Within LDA, rhombohedral Ag3Sn in R-3m is found to have an electronic density of states near the Fermi level (within about 0.4 eV) of 0.317 states/eV per atom.
Within HSE06, antimony on the tellurium site in trigonal Cd3Se2Te in P3m1 (1 in 4) (remark: doubtful) is found to have a net spin magnetisation per cell of 0.000 Bohr magnetons and a largest atomic spin magnetic moment of 0.000 Bohr magnetons.